{"formula": "A15 triniobium aluminide", "case": "under uniaxial strain of -1% in the [001] direction", "xc": "PET-MAD-S 1.6 (machine-learned potential)", "strain energy per atom [meV atom⁻¹]": 0.628, "tension-positive uniaxial stress [GPa]": -1.173}
{"formula": "enargite-type copper selenophosphate", "case": "under uniaxial strain of +2% in the [100] direction", "xc": "DFT-r2SCAN", "strain energy per atom [meV atom⁻¹]": 1.834, "tension-positive uniaxial stress [GPa]": 1.533}
{"formula": "Cs2KYBr6", "sg": "#225", "case": "biaxial ε_∥ = +2.4%, (001) plane", "xc": "PET-OMAD-S+D3(BJ) (machine-learned potential)", "strain energy per atom [meV atom⁻¹]": 5.967, "mean biaxial stress (tension positive) [GPa]": 0.988}
{"formula": "ε-Cu3Sn", "sg": "#59", "case": "strained +1.5% in shear between [010] and [100]", "xc": "PET-OMat-S (machine-learned potential)", "strain energy per atom [meV atom⁻¹]": 0.500, "shear stress σ_s [GPa]": 0.771}
{"formula": "Ca2TiSnPN3", "sg": "#6", "case": "biaxial ε_∥ = -2.4%, (001) plane", "xc": "DFT-r2SCAN", "strain energy per atom [meV atom⁻¹]": 12.67, "mean biaxial stress (tension positive) [GPa]": -5.628}
{"formula": "tantalum phosphide (TaP)", "sg": "#109", "case": "under uniaxial strain of -2% in the [001] direction", "xc": "Hartree-Fock+SOC", "strain energy per atom [meV atom⁻¹]": 6.328, "tension-positive uniaxial stress [GPa]": -6.205}
{"formula": "ordered Ge0.875Si0.125", "sg": "#115", "case": "under uniaxial strain of +2% in the [100] direction", "xc": "Tersoff (force field)", "strain energy per atom [meV atom⁻¹]": 3.955, "tension-positive uniaxial stress [GPa]": 2.841}
{"formula": "InGaAl2P2SbAs", "sg": "#8", "case": "ε_biax = -3% in the (010) plane, all other strains zero", "xc": "DFT-r2SCAN", "strain energy per atom [meV atom⁻¹]": 25.16, "mean biaxial stress (tension positive) [GPa]": -5.796}